Simulation summary

Within r²SCAN, Se₀.₇₉Sb₀.₂₁ glass is found to have a DC dielectric constant of 13.590. monoclinic Tl₂UPu₂Se₆ in C2/m was studied in r2SCAN+rVV10, where its average Tl Bader charge equals 0.58 e, its average U Bader charge equals 1.97 e, its average Pu Bader charge equals 1.72 e and its average Se Bader charge equals -1.09 e. Interstitial oxygen (Oᵢ) in monoclinic Al₄TiO₈ in C2/m (optimal growth conditions for forming the defect) was studied in r2SCAN with HSE06 band edges, where its formation energy E_f of the defect with charge +2 for a Fermi level at the top of the valence band equals 0.94 eV. Within r²SCAN, the 193Ir Mössbauer spectrum of monoclinic IrPtSb₄ in P2₁/c is found to have a QS(Ir) of -0.79 mm/s, a Vzz(Ir) of -5.02 ×10²¹ V/m² and an EFG asymmetry (Ir) of 0.40. Within r2SCAN+rVV10 with HSE06 band edges, the orthorhombic Ca₃Ti₂O₇(100)/tetragonal BiOI(001) interface (remark: this method missed its lab check) is found to have a barrier height for electrons going from BiOI to Ca₃Ti₂O₇ of 3.44 eV. Hole carriers in orthorhombic MgSn₂O₃ in Pnma was studied in HSE06 + spin-orbit coupling, where its S (300 K, doping 1e+21 cm⁻³) equals 22 μV/K. Within r²SCAN, the 197Au Mössbauer spectrum of MnCu3Au3 in P63/m is found to have a QS(Au) of 0.63 mm/s, a Vzz(Au) of 5.73 ×10²¹ V/m² and an EFG asymmetry (Au) of 0.45. Within r²SCAN, orthorhombic Ir₂NbSi in Cmcm is found to have an EFG asymmetry (Si) of 0.09. Within r²SCAN, triclinic MnGa₂SeS₃ in P1 is found to have an rms displacement of Se along the a axis at 298 K of 0.101 Å, an RMS atomic displacement (Se, b axis, 298 K) of 0.104 Å, an rms thermal displacement of Se atoms parallel to c at 298 K of 0.111 Å, an rms displacement of S along the a axis at 298 K of 0.105 Å, an RMS atomic displacement (S, b axis, 298 K) of 0.104 Å and an rms thermal displacement of S atoms parallel to c at 298 K of 0.100 Å. monoclinic Cu₂HgSiTe₃Se in Cm was studied in GW (G0W0 from HSE06), where its computed Eg equals 0.9 eV. Within r2SCAN + spin-orbit coupling, monoclinic Mn₂TaSe₆ in C2/m is found to have a Mn orbital magnetic moment (spin quantization axis along [4 0 −3]) of 0.029 μ_B and a Mn orbital moment for magnetization along the b axis of 0.026 μ_B. rhombohedral Ga₂AlCrO₆ in R3 was studied in r2SCAN + spin-orbit coupling, where its m_orb(Cr) for M ∥ [−0.67 −0.36 1] equals -0.023 μ_B and its m_orb(Cr) for M ∥ [−0.01 1 0] equals -0.023 μ_B.